First-principles data

Formula & Space group & Theory & Remark & Result \\
\hline
orthorhombic Zn(OH)$_{2}$ (zinc dihydroxide) & P2$_{1}$2$_{1}$2$_{1}$, No. 19 & r²SCAN & signs depend on the cell's orientation & ionic contribution to the Pockels coefficient r$_{63}$ 0.74 pm/V; ionic contribution to the Pockels coefficient r$_{52}$ 0.67 pm/V; ionic contribution to the Pockels coefficient r$_{41}$ 0.59 pm/V \\
K3YSi2O7 & P63/mmc & r²SCAN & has imaginary modes & maximum imaginary frequency in the phonon spectrum (given as negative) -45 cm⁻¹; frequency of the highest phonon mode 1107 cm⁻¹ \\